Calculated properties

r2SCAN+rVV10//rev-vdW-DF2 gives the reaction CH3CH(CH2)NH2* → CH2CH(CH2)NH2* + H* on Al-terminated NiAl(100) (remark: the same calculation in rev-vdW-DF2 missed its lab check) a reaction barrier measured from the adsorbed reactant of 1.46 eV.
RPBE//rev-vdW-DF2 gives SiHCl3* → SiHCl2* + Cl* over RuSi(110) in the CsCl structure type, Ru/Si-terminated, carrying 6.2 CO/nm² (0.97 nm² surface supercell) (remark: DFT didn't follow the whole path; the reactant is unbound in this method, so this means little) a reaction barrier measured from the adsorbed reactant of 2.09 eV.
optB88-vdW//rev-vdW-DF2 predicts that the reaction SiFI3* → SiI3* + F* on Si/Ti-terminated C54-TiSi2(131) (axes a < b < c) (remark: the same calculation in rev-vdW-DF2 missed its lab check; an adsorbate has partly split; close to its periodic image, so may depend on the cell's size; the path may rise further; it probably has a faster way to split; only an estimate, as no saddle converged) has a reaction barrier measured from the adsorbed reactant of 0.67 eV.
RPBE//rev-vdW-DF2 predicts that the reaction IrCp(CO)2* → IrCp(CO)* + CO* on Ir(111) (remark: an adsorbate's ring lies on the surface, and has nearly left its metal; the top lies below the separated reactants or products) has a reaction barrier measured from the adsorbed reactant of -0.06 eV.
RPBE//rev-vdW-DF2 predicts that SiH2* → SiH* + H* on Si/Ti-terminated Ti5Si3(0001) (remark: the program warned about an electronic state; the barrier may be too low, as DFT didn't follow the whole path) has a reaction barrier measured from the adsorbed reactant of 0.33 eV.
RPBE//rev-vdW-DF2 gives the reaction Ru(PhEt)(chd)* → Ru(cyclo[C(CHCH3)CHCHCHCHCH])(chd)* + H* on Ru(0001) precovered with 7.5 CO per nm² (1.59 nm² cell, PhEt: ethylbenzene, chd: 1,3-cyclohexadiene) (remark: the barrier may be too high, as the path starts above the reactants' lowest state; the reactant is unbound in this method, so this means little) a reaction barrier measured from the adsorbed reactant of 0.91 eV.
rev-vdW-DF2 predicts that the reaction SiH2I2* → SiH2I* + I* on Si-terminated MnP-type RhSi(011) (axes b < a < c) precovered with 4.4 CH2CHCH2 per nm² (1.58 nm² cell) (remark: this method missed its lab check on clean surfaces' barriers; the layer rearranges into a higher form than its reference, and a lower one may exist; a lower path may have been missed; the saddle is mainly another motion than the bond's breaking) has a reaction barrier measured from the adsorbed reactant of 1.87 eV, a reverse activation energy relative to the separately adsorbed products of 2.26 eV and a transition-state level on the energy profile, with the gas-phase reactant as zero of 1.40 eV.
rev-vdW-DF2 gives the reaction Mo((CH3)3CNH)((CH3)3CN)(NH)* → Mo((CH3)3CNH)((CH3)3CN)N* + H* on Mo/N-terminated β-Mo2N(001) (remark: this method missed its lab check) a reaction barrier measured from the adsorbed reactant of 0.89 eV.
rev-vdW-DF2 predicts that the reaction Al(N(CH3)2)(Cp)* → Al(Cp)* + N(CH3)2* on Al/Cu-terminated θ-CuAl2(101) (remark: this method missed its lab check) has a reaction barrier measured from the adsorbed reactant of 0.42 eV.
optB88-vdW//rev-vdW-DF2 gives the reaction Al(acac)Cl* → Al(acac)* + Cl* on Al-terminated Ni2Al3(10-11) (acac: acetylacetonate) (remark: the same calculation in rev-vdW-DF2 missed its lab check; the saddle has no imaginary mode on a rigid slab) a reaction barrier measured from the adsorbed reactant of 0.66 eV.
RPBE//rev-vdW-DF2 predicts that HN(CH3)2* → N(CH3)2* + H* on the Al-terminated D0₂₃ ZrAl3(110) surface has a reaction barrier measured from the adsorbed reactant of 1.08 eV and a transition-state level on the energy profile, with the gas-phase reactant as zero of 0.45 eV.
RPBE//rev-vdW-DF2 gives CH3C(CH2)(CH3)N(ads) → CH3C(CH2)CH3(ads) + N(ads) on Mo(110) at a B precoverage of 23.2 nm⁻² (1.12 nm² surface supercell) a reaction barrier measured from the adsorbed reactant of 1.15 eV, a reverse activation energy relative to the separately adsorbed products of 1.30 eV and a TS energy shift, covered minus clean surface, gas-referenced of 0.89 eV.
rev-vdW-DF2 gives WOF4* → WF4* + O* on Si-terminated tetragonal WSi2(112) with 14.5 preadsorbed Si atoms/nm² (1.24 nm² surface supercell) (remark: this method missed its lab check on clean surfaces' barriers; an adsorbed state may be short-lived; the search may have missed a lower arrangement of the layer; only an estimate, as no saddle converged) a reaction barrier measured from the adsorbed reactant of 0.46 eV.
r2SCAN+rVV10//rev-vdW-DF2 predicts that cleavage of bromine from surface-bound SiHBr3, with SiHBr2 and Br both staying adsorbed, on Mo5Si3(110) terminated by silicon (remark: the same calculation in rev-vdW-DF2 missed its lab check) has a reaction barrier measured from the adsorbed reactant of 0.42 eV and a transition-state level on the energy profile, with the gas-phase reactant as zero of -0.11 eV.
r2SCAN+rVV10//rev-vdW-DF2 gives the reaction RuCp2* → Ru(Cp)* + (Cp)* on Al-terminated RuAl(100) precovered with 3.1 CH3CH(CH2)CH3 per nm² (1.61 nm² surface supercell) (remark: the same calculation in rev-vdW-DF2 missed its lab check on clean surfaces' barriers; DFT didn't follow the whole path) a reaction barrier measured from the adsorbed reactant of 2.83 eV and a transition-state level on the energy profile, with the gas-phase reactant as zero of 2.11 eV.
rev-vdW-DF2 gives the elementary step AlH(CH3)2* → Al(CH3)2* + H* on the Al termination of Al3Ti(110) at 10.0 nm⁻² Cl precoverage (1.4 nm² surface supercell) (remark: this method missed its lab check on clean surfaces' barriers; the surface itself rearranges; an adsorbed state may be short-lived; the layer has a lower arrangement that the search missed; the barrier may be far too high, as the path may not begin at the reactant's lowest pose; the saddle has no imaginary mode on a rigid slab; may include a further rebuilding of the surface) a reaction barrier measured from the adsorbed reactant of 0.41 eV.
RPBE//rev-vdW-DF2 gives the reaction Al(CH3)Cl* → AlCl* + CH3* on Al/Cu-terminated η2-CuAl(001) (axes b < c < a) a reaction barrier measured from the adsorbed reactant of 0.66 eV.
optB88-vdW//rev-vdW-DF2 predicts that the decomposition of adsorbed Si3H8 to adsorbed SiH3SiHSiH3 and adsorbed H on silicon-terminated TaSi2(10-12) with 11.8 preadsorbed silicon atoms per square nanometer (1.53 nm² surface supercell) (remark: the same calculation in rev-vdW-DF2 missed its lab check on clean surfaces' barriers) has a reaction barrier measured from the adsorbed reactant of 0.59 eV, a reverse activation energy relative to the separately adsorbed products of 1.75 eV and a transition-state level on the energy profile, with the gas-phase reactant as zero of -0.18 eV.
optB88-vdW//rev-vdW-DF2 predicts that the reaction Al(C2H5)3* → Al(C2H5)2* + C2H5* on Al-terminated γ-TiAl(110) precovered with 6.6 C2H5 per nm² (1.37 nm² cell) (remark: the same calculation in rev-vdW-DF2 missed its lab check on clean surfaces' barriers; the surface itself rearranges; an adsorbed state may be short-lived; the barrier may be too high, as the path starts above the reactants' lowest state; the saddle has no imaginary mode on a rigid slab; the layer rearranges into a higher form than its reference, and a lower one may exist; may include a further rebuilding of the surface) has a reaction barrier measured from the adsorbed reactant of 3.40 eV.
RPBE//rev-vdW-DF2 predicts that decomposition of adsorbed CHCHCCH(O)CH2CHCC to adsorbed CHCHCCHO and adsorbed CH2CHCC on the Rh(100) surface has a reaction barrier measured from the adsorbed reactant of 0.59 eV.
RPBE//rev-vdW-DF2 predicts that the reaction Me-amd* → CH3CNCH3* + CH3N* on Co/Si-terminated CoSi2(110) (Me-amd: N,N'-dimethylacetamidinate) has a reaction barrier measured from the adsorbed reactant of 1.02 eV.
RPBE//rev-vdW-DF2 predicts that Al(CH3)2Cl(ad) → Al(CH3)2(ad) + Cl(ad) on Al/Ir-terminated IrAl(110) precovered with 9.8 × 10¹⁴ F atoms/cm² (1.02 nm² surface supercell) (remark: the surface itself rearranges; the layer rearranges into a higher form than its reference, and a lower one may exist; an adsorbed state may be short-lived; it may split as it lands; the layer has a lower arrangement that the search missed; the saddle has no imaginary mode on a rigid slab; the search may have missed a lower arrangement of the layer; may include a further rebuilding of the surface) has a reaction barrier measured from the adsorbed reactant of 0.06 eV.
r2SCAN+rVV10//rev-vdW-DF2 gives the reaction CH2NH* → CH2* + NH* on Si-terminated HfSi(210) (axes b < c < a) (remark: the same calculation in rev-vdW-DF2 missed its lab check) a reaction barrier measured from the adsorbed reactant of 1.37 eV and a transition-state level on the energy profile, with the gas-phase reactant as zero of -0.65 eV.
optB88-vdW//rev-vdW-DF2 gives breakdown of (CH3)3CNH2 already adsorbed on Hf/N-terminated HfN(100) into CH3C(CH3)CH3* and NH2* (remark: the same calculation in rev-vdW-DF2 missed its lab check) a reaction barrier measured from the adsorbed reactant of 1.23 eV and a transition-state level on the energy profile, with the gas-phase reactant as zero of -0.17 eV.